First-principles data

* cubic ordered Sr0.25Ca0.75O (space group Pm-3m): a calculation of effective masses (r2SCAN on HSE06's structure, without spin-orbit coupling) electron density-of-states effective mass 1.32 m_e, hole DOS mass 4.53 m_e, average effective mass of holes 1.26 m_e, minimum CB to CB+1 separation ΔE_min around the CBM 0.00 eV, electron effective mass in the lightest direction 0.57 m_e, maximum directional electron effective mass 0.57 m_e
* orthorhombic CaB2C6 (space group Fmm2): r2SCAN electron density-of-states effective mass 0.71 m_e, hole DOS mass 1.32 m_e, minimum CB to CB+1 separation ΔE_min around the CBM 0.33 eV, electron effective mass in the lightest direction 0.23 m_e, maximum directional electron effective mass 1.12 m_e, splitting between the spin-up and spin-down conduction band minima 0.00 eV
* trigonal Sr2Bi2Te5 (space group P-3m1): r2SCAN electron density-of-states effective mass 0.26 m_e, hole DOS mass 0.65 m_e, r²SCAN mean hole effective mass mh* 0.57 m_e, minimum CB to CB+1 separation ΔE_min around the CBM 0.25 eV, electron effective mass in the lightest direction 0.22 m_e, maximum directional electron effective mass 0.62 m_e
* Ca2CdP2 (space group Cmc21): r2SCAN, without spin-orbit coupling, at 300 K electron density-of-states effective mass 0.76 m_e, hole DOS mass 0.63 m_e
* ScPS4 (space group P-1): r2SCAN+rVV10, without spin-orbit coupling, at 300 K electron density-of-states effective mass 2.16 m_e, hole DOS mass 2.34 m_e
* monoclinic Cu2CdSiSe2S2 (space group C2): r2SCAN electron density-of-states effective mass 0.17 m_e, hole DOS mass 1.67 m_e, minimum CB to CB+1 separation ΔE_min around the CBM 0.92 eV, electron effective mass in the lightest direction 0.17 m_e, maximum directional electron effective mass 0.19 m_e, splitting between the spin-up and spin-down conduction band minima 0.00 eV